Calculated properties

## polar Pca2₁ phase of Hf0.5Zr0.5O2 with 6.25 cat.% Ca and 6.25 cat.% W, unstressed, a single quasi-random Hf14Zr14Ca2W2O64 supercell, uniform P reversal in which polar and spacer layers trade places
r2SCAN+rVV10 results
remark: this method missed its lab check; real films switch at far lower fields
intrinsic coercive field from the maximum slope of the switching path, forward: 8.9 MV/cm
Ec (intrinsic, max. path slope, backward): 10.3 MV/cm